Simulation summary

We ran a search for surface states (r²SCAN) on YZnAsO (space group P4/nmm) and found that its computed extension of empty surface states into the gap from the conduction band edge is 0.00 eV, its computed in-gap extent of occupied surface states above the bulk VBM is 0.37 eV and its computed total extent of surface states into the band gap is 0.37 eV. When Ga7AlAs8 (space group F-43m) is calculated with a search for surface states (r²SCAN), the computed extension of empty surface states into the gap from the conduction band edge is 0.00 eV, the computed in-gap extent of occupied surface states above the bulk VBM is 0.00 eV and the computed total extent of surface states into the band gap is 0.00 eV. When stannite Cu2ZnGeS4 (space group I-42m) is calculated with a search for surface states (r²SCAN), the computed extension of empty surface states into the gap from the conduction band edge is 0.00 eV, the computed in-gap extent of occupied surface states above the bulk VBM is 0.00 eV and the computed total extent of surface states into the band gap is 0.00 eV. We ran a search for surface states (r²SCAN) on Cd2BeO3 (space group Cmc2_1) (remark: may differ on a face or cut of like energy) and found that its computed extension of empty surface states into the gap from the conduction band edge is 0.00 eV, its computed in-gap extent of occupied surface states above the bulk VBM is 0.04 eV and its computed total extent of surface states into the band gap is 0.04 eV. We ran a search for surface states (r²SCAN+rVV10) on Cd4Te3Se (space group P-43m) and found that its computed extension of empty surface states into the gap from the conduction band edge is 0.00 eV, its computed in-gap extent of occupied surface states above the bulk VBM is 0.01 eV and its computed total extent of surface states into the band gap is 0.01 eV. We ran a search for surface states (r²SCAN) on GaAlAsP (space group R3m) (remark: may differ on a face or cut of like energy) and found that its computed extension of empty surface states into the gap from the conduction band edge is 0.35 eV, its computed in-gap extent of occupied surface states above the bulk VBM is 0.00 eV and its computed total extent of surface states into the band gap is 0.35 eV. We ran a search for surface states (r²SCAN+rVV10) on CaAg2Te2 (space group P-3m1) and found that its computed extension of empty surface states into the gap from the conduction band edge is 0.02 eV, its computed in-gap extent of occupied surface states above the bulk VBM is 0.00 eV and its computed total extent of surface states into the band gap is 0.02 eV. When LuInO3 (space group P6_3cm) is calculated with a search for surface states (r²SCAN), the computed extension of empty surface states into the gap from the conduction band edge is 0.03 eV, the computed in-gap extent of occupied surface states above the bulk VBM is 0.03 eV and the computed total extent of surface states into the band gap is 0.06 eV.